First-principles data

Sr2FeRuO6 (I4/m) / r2SCAN meta-GGA / average volume per atom 12.0 Å3/atom